clean monoclinic ZrO2(-111) slab, surface O atom (bonded to 3 Zr, and to Si of the adsorbate; 0.4 Å below the adsorbate-free surface's top heavy atom) beside intact adsorbed Si(OEt)4, adsorbate coverage of 0.75 per nm² / r2SCAN+rVV10 / shortest bond length O-Zr: 2.27 Å / longest bond length O-Zr: 2.33 Å / bond length O-Si (to the adsorbate): 1.74 Å
β-N4Si3 in P6_3/m, hexagonal, P–vacancy complex (P_Si–V_N), 3-coordinate N site, mean N–Si bond length 1.74 Å, spin-only moments 0 μB (charge -2) and 1 μB (charge -3) / DD-r2SCAN (remark: a lower electronic state was found; it has rearranged away from the named sites; such values missed their lab check) / relaxation energy (charge -2, from the geometry of charge -3): 1.36 eV / Huang Rhys factor (charge -2, from the geometry of charge -3): 26 / effective phonon energy (charge -2, along the -2/-3 configuration coordinate): 46 meV / relaxation energy (charge -3, from the geometry of charge -2): 1.71 eV / Huang Rhys factor (charge -3, from the geometry of charge -2): 63 / effective phonon energy (charge -3, along the -2/-3 configuration coordinate): 24 meV